{"formula": "In2Ta2NbSe6(0001) slab", "sg": "R32", "xc": "PET-MAD, on structures that it relaxed and DFT didn't", "remark": "on (0001), next to In", "H2 dissociation final-state energy EFS (adjacent fragments, ML potential energies and geometries) [eV]": 0.80}